First-principles data

formula	space group	method	result
Ca2Au7Ge	P-4m2	DFT (r2SCAN)	density of states at the Fermi level with spin-orbit coupling 0.33 per eV per atom
BaGe2Te4	I4/m	r²SCAN+rVV10	worst-axis ρ0λ 62.9 ×10⁻¹⁶ Ω m²
Hf6CuAl2	P-62m	DFT (r2SCAN)	computed energy gap including spin-orbit interaction 0.00 eV
C14H4N2O8Pb2	C2/c	r²SCAN+rVV10	electron effective mass along b 1.5 m_0; conduction-band effective mass along c 2.5 m_0